Calculated properties

| Compound | Case | Functional | Remark | Quadrupole coupling C_Q of ¹⁷O [MHz] | Field-gradient asymmetry η |
|---|---|---|---|---|---|
| amorphous InGaZnO4 (cooled at 270 K/ps) | O atom (bonded to 1 In and 2 Ga; 3.40 Å from the defect) at an O vacancy holding one H (charge -1; as H on metal; the missing O was bonded to 1 In, 1 Ga and 2 Zn; nearest metals Ga at 1.9 Å, Zn at 2.1 Å, In at 2.3 Å, Ga at 2.4 Å and Zn at 2.5 Å) | r²SCAN | such values missed their lab check; a learned potential made the glass; metals trap two of the electrons, and in HSE06 such forms are almost never as stable as charge +1 | 4.62 | 0.68 |